## CuCdGaS₃ (Cm)
GLLB-SC results
calculated energy gap at the GLLB-SC level: 1.43 eV